tetragonal CHN (I4mm); HSE06+D3; lowest zone-centre optic mode frequency (negative when imaginary): 213.0 cm^-1